orthorhombic Tl₂PdCl₃Br in Amm2 by hybrid DFT (HSE06) => computed band gap 2.0 eV
monoclinic potassium hydrosulfide in P2₁/m by evGW0@r2SCAN => computed band gap 6.2 eV
stannite CZTSe, under biaxial strain of +1% in the (110) plane by hybrid DFT (HSE06) => computed band gap 0.6 eV; vs measured: unstrained Cu2ZnSnSe4 (kesterite): band gap = 1.0 eV (direct)
tetragonal LaRuIrB₂ in I-4m2, using the LaRuCoB₂ cell parameters by vdW-DF => computed band gap 0.0 eV